Calculated properties

Ge6Si (C2/m, No. 12), germanium-site phosphorus (site 4 of 6), on 1 of 36 sublattice sites; PBE; calculated gap between filled and empty levels 0.000 eV
NbSSe, niobium-site bismuth in a sheet, 14.3% Bi-doped; PBEsol; height between the outermost atoms 3.279 Å; mean distance from the doped site to its 6 nearest neighbours 2.803 Å; change in area per atom 5.335 %